{"compound": "polar Pca2₁ HfO₂ with cation-site Gd and anion-site F fractions of 3.12% and 1.56% respectively", "system": "zero pressure, single Hf₃₁GdO₆₃F SQS realization, uniform (no nucleation or domain walls) switching via Pbcm with through-plane O displacement past the cations", "method": "r2SCAN+rVV10", "mean anion displacement relative to the cations [angstrom]": 0.694, "path-averaged effective charge of an anion [e]": -2.01}